{"formula": "O diffusion along the Σ5 (001) twist grain boundary in fcc Rh", "xc": "DFT (r2SCAN)", "remark": "this method missed its lab check", "energy of the substitutional O above the most stable state of O there [eV]": 0.30, "energy of the interstitial O above the most stable state of O there [eV]": 0.00}
{"formula": "O diffusion along the Σ11 (113)[1-10] symmetric tilt grain boundary in fcc Cu", "xc": "DFT (r2SCAN)", "remark": "this method missed its lab check", "energy of the substitutional O above the most stable state of O there [eV]": 0.49, "energy of the interstitial O above the most stable state of O there [eV]": 0.00}
{"formula": "diffusion of oxygen along the Σ5 (210)[001] symmetrical tilt grain boundary in body-centered cubic molybdenum", "xc": "DFT (r2SCAN)", "remark": "this method missed its lab check", "energy of the substitutional O above the most stable state of O there [eV]": 0.43, "energy of the interstitial O above the most stable state of O there [eV]": 0.00}